We ran LDA (VWN) on Ag2In2Sn (Cm) (+2% biaxial strain in the (100) plane) and found that its D(E) averaged from about 0.2 eV below to about 0.2 eV above EF is 0.390 states/eV per atom.
When Cu2Mn2AsSb (P4mm) is calculated with PW91 (remark: not the ground state), the D(E) averaged from about 0.2 eV below to about 0.2 eV above EF is 0.579 states/eV per atom, the spin polarization ratio near the Fermi energy is -42.09 % and the maximum site-projected spin moment is 3.680 μ_B.